First-principles data

According to GGA-PBEsol, orthorhombic GeMg₂O₄ [Imma, #74] (ε_[001] = -1%, uniaxial) has a lowest zone-centre optic mode frequency (negative when imaginary) of 152.2 cm⁻¹.